Within r2SCAN+rVV10, a Mn atom occupying a Cr lattice site (MnCr) in TiCr2 in Fd-3m (1 of 16 replaced) is found to have an energy of substitution of -0.36 eV. Au3AgBi2In2 in Pmmm was studied in HISS, where its average DOS within approximately ±0.4 eV of the Fermi level equals 0.324 states/eV per atom. Within TPSSh, ordered FeSi1.25Ge0.75 in C2 is found to have a calculated band gap of 0.72 eV. Within HSE12s, Bi2Te2Se(010) in P21/m (10.8 Å thin film) (remark: doubtful: it includes the strain energy of another functional's geometry) is found to have an E_surf of 0.25 J/m2.